First-principles data

Crystal & Space group & Theory & Calculated E$_{gap}$ [eV] \\
\hline
VSi & P213 & hybrid DFT (HSE06) & 0.00 \\